LuInSe₂ (R3m), -0.5% biaxial strain in the (0001) plane; DFT-HSE06 (remark: without LO-TO splitting); highest Γ-point phonon frequency: 168 cm-1
PtSSe (R3̄m), +3.6% shear strain between [1-100] and [0001]; rVV10; lowest q = 0 optical phonon frequency ν_opt (minus sign if imaginary): 27.90 cm-1
HfTaSi₂C₄ (P3m1); DFT-PBEsol; enthalpy of formation: -0.03 eV atom⁻¹
LuYO₄ (Cm); DFT-r2SCAN (remark: doubtful); directionally averaged hole effective mass (harmonic mean): 2.095 m₀
AgIn₂PSe₂ (I4̄m2), -1% biaxial strain in the (001) plane; PET-MAD-S 1.6 (machine-learned potential); strain energy: 0.955 meV per atom; mean in-plane stress σ∥ (positive = tensile): -0.574 GPa
TiWC (Pmn2₁); DFT-PBEsol; VRH shear modulus G: 140.2 GPa; aggregate Young's modulus Y (VRH): 357.7 GPa; Hill-averaged Poisson ratio: 0.275; vL (polycrystal): 6.416 km/s; transverse elastic wave velocity in the polycrystal: 3.572 km/s; Debye temperature from elastic constants: 513.4 K
Pd₂AuAl₃ (P4/mmm), on the lattice of Pd2NiAl3; DFT-HSE06; electronic density of states near the Fermi level (within about 0.2 eV): 0.204 states/eV per atom
calcium silicon nitride (I4̄2d); DFT-PBEsol; long-wavelength refractive index n∞ averaged over polarisation directions: 2.251; birefringence Δn (ne − no): -0.033